Computed values

[HSE] monoclinic hafnia in P2_1/c, Ru(i) center, charge +2, spin 1, about Ci symmetry, nucleus: Ru with 4 O at 2.00 Å and 2 Hf at 2.56 to 2.57 Å, part of the defect and with the most spin (remark: not checked against measurements; the ground state is unsure): quadrupolar coupling constant of ruthenium-101 = 208 MHz, η = 0.55